Simulation summary

Compound & Symmetry & System & Theory & Result \\
\hline
titanium dioxide-II & - & -1.5% uniaxial strain along [001] & PBEsol & lowest q = 0 optical phonon frequency ν_opt (minus sign if imaginary) 148.4 cm⁻¹ \\
Ba4O12SnZr3 & P4/mmm & -1% biaxial strain in the (001) plane & PBEsol & lowest q = 0 optical phonon frequency ν_opt (minus sign if imaginary) 61.47 cm⁻¹ \\
O5SnW & Pc & - & PET-MAD-S 1.6 (machine-learned potential) & lowest q = 0 optical phonon frequency ν_opt (minus sign if imaginary) 26.41 cm⁻¹ \\
coesite (silica) & - & -3% biaxial strain in the (001) plane & MACE-MPA-0 (machine-learned potential) & lowest q = 0 optical phonon frequency ν_opt (minus sign if imaginary) 85.46 cm⁻¹ \\
C2Ge4Si5Ta & Pm & - & PET-MAD-S 1.6 (machine-learned potential) & lowest q = 0 optical phonon frequency ν_opt (minus sign if imaginary) 64.42 cm⁻¹ \\
Cd2LiPd2Y3 & R-3m & - & PET-OMat-S (machine-learned potential) & lowest q = 0 optical phonon frequency ν_opt (minus sign if imaginary) 48.63 cm⁻¹ \\
AlCu & P4/mmm & - & vdW-DF-cx & lowest q = 0 optical phonon frequency ν_opt (minus sign if imaginary) 231.3 cm⁻¹ \\
AlInO5Zn2 & P63/mmc & +2% biaxial strain in the (0001) plane & r²SCAN & lowest q = 0 optical phonon frequency ν_opt (minus sign if imaginary) 42.50 cm⁻¹; mean high-frequency relative permittivity 3.833; isotropically averaged refractive index n(λ → ∞) 1.958; signed birefringence (nε − nω) -0.046 \\